Within r²SCAN+rVV10, Na3Sr3GaP4 (space group P6_3mc) is found to have a magnitude of CQ(Sr) of 23.5 MHz, a highest Sr NQR frequency of 3.63 MHz, a gallium electric field gradient (Vzz) of 2.89 ×10²¹ V/m², an EFG asymmetry parameter η at the Ga site of 0.00, a magnitude of CQ(Ga) of 11.9 MHz and a highest Ga NQR frequency of 5.97 MHz.
Within r²SCAN+U, K3Sc2MoO6 (space group C2/m) is found to have a magnitude of CQ(Mo) of 1.47 MHz and a highest Mo NQR frequency of 0.442 MHz.
Within r²SCAN+U+rVV10, Cs4Bi2MnCl12 (space group R-3m) is found to have a magnitude of CQ(Mn) of 0.488 MHz and a highest Mn NQR frequency of 0.146 MHz.
Within r2SCAN meta-GGA, Rb2TiO3 (rubidium metatitanate) (space group Cmcm) is found to have a magnitude of CQ(Ti) of 11.0 MHz and a highest Ti NQR frequency of 2.21 MHz.
Within r2SCAN meta-GGA, La4Ni2GaGe4 (space group C2/m) is found to have a magnitude of CQ(Ga) of 32.3 MHz and a highest Ga NQR frequency of 16.5 MHz.
Cs2Rb2CdSb2 (space group R-3m) was studied in r²SCAN+rVV10, where its magnitude of CQ(Rb) equals 18.9 MHz, its highest Rb NQR frequency equals 9.44 MHz, its cadmium electric field gradient (Vzz) equals -27.7 ×10²¹ V/m², its EFG asymmetry parameter η at the Cd site equals 0.00, its antimony electric field gradient (Vzz) equals 15.9 ×10²¹ V/m² and its EFG asymmetry parameter η at the Sb site equals 0.00.
C8H4N2S2 (space group P2_1/c) was studied in r²SCAN+rVV10, where its magnitude of CQ(S) equals 27.4 MHz and its highest S NQR frequency equals 14.8 MHz.
Within r2SCAN meta-GGA, La4Rh7Sb6 (space group Im-3m) is found to have a magnitude of CQ(Sb) of 165 MHz and a highest Sb NQR frequency of 49.5 MHz.
C12H23Al2NO (space group P-1) was studied in r²SCAN+rVV10, where its magnitude of CQ(O) equals 12.0 MHz and its highest O NQR frequency equals 3.33 MHz.
2H-molybdenum disulphide was studied in r²SCAN+rVV10, where its magnitude of CQ(S) equals 9.41 MHz and its highest S NQR frequency equals 4.70 MHz.
Within r2SCAN meta-GGA, Cs2BaTa2O7 (space group I4/mmm) is found to have a magnitude of CQ(Ba) of 7.14 MHz, a highest Ba NQR frequency of 3.57 MHz, a tantalum electric field gradient (Vzz) of -20.8 ×10²¹ V/m², an EFG asymmetry parameter η at the Ta site of 0.00, a magnitude of CQ(Ta) of 1592 MHz and a highest Ta NQR frequency of 341 MHz.
Within r2SCAN meta-GGA, MgPt7In2P2 (space group I4/mmm) is found to have a magnitude of CQ(In) of 60.6 MHz, a highest In NQR frequency of 10.1 MHz, a phosphorus electric field gradient (Vzz) of -2.45 ×10²¹ V/m² and an EFG asymmetry parameter η at the P site of 0.00.